GLLB-SC run on W4Te3Se5 in Cm (remark: doubtful) finished: hole mass (harmonic mean over directions) = 1.086 m_e
DFT-r2SCAN run on Co2AuCu2In in P3m1, no. 156, at 4 gigapascals finished: density of states within about 0.2 eV of the Fermi level = 0.721 states/eV per atom, spin polarisation near the Fermi level = -58.63 %, largest spin moment on one atom = 1.494 μB
DFT-r2SCAN run on Fe2PdMn6 in C2/m, -0.8% biaxial strain in the (001) plane (remark: not the ground state; doubtful) finished: density of states within about 0.2 eV of the Fermi level = 0.886 states/eV per atom, spin polarisation near the Fermi level = -11.64 %, largest spin moment on one atom = 3.066 μB
r2SCAN-L run on Zr3Pt2Si4 in C2/m, no. 12 finished: calculated band gap = 0.00 eV
DFT-r2SCAN run on Fr2NaLiSe2 in P-4m2 finished: median energy of the optical transitions = 5.961 eV
DFT-r2SCAN run on Os4FeGa5 in P4/mmm, no. 123 finished: density of states within about 0.2 eV of the Fermi level = 0.697 states/eV per atom, spin polarisation near the Fermi level = -20.91 %, largest spin moment on one atom = 2.378 μB
r2SCAN+rVV10 run on ZrSn3SSe7 in Cm, no. 8 finished: formation energy = -0.71 eV/atom
DFT-r2SCAN run on W4NbMo5 in P4/mmm (remark: doubtful) finished: density of states within about 0.2 eV of the Fermi level = 0.566 states/eV per atom
HSE06@PBE run on W3MoSe6Te2 in Pmm2, no. 25 finished: calculated smallest direct gap = 1.317 eV
DFT-r2SCAN run on FeV2InN in P4/mmm, no. 123, fixed FeCo2InN cell finished: net magnetic moment = 0.37 μB/atom
optPBE-vdW run on Ga4Al4Sb5As3 in P3m1, no. 156, -1.5% isotropic strain within the (11-20) plane finished: energy relative to the unstrained cell = 4.284 meV/atom, mean in-plane stress, positive in tension = -1.656 GPa
mTASK run on Mg2Hg2ZnTe5 in I-4m2 finished: hole mass (harmonic mean over directions) = 0.346 m_e